SrSnNbTiO6 (F-43m, No. 216), -0.75% equibiaxial strain in (001) by DFT (PBE) => density of states N(E) averaged over approximately E_F ± 0.2 eV 0.264 states/eV per atom, strain energy per atom 1.743 meV per atom, average in-plane normal stress (+ tensile, − compressive) -2.683 GPa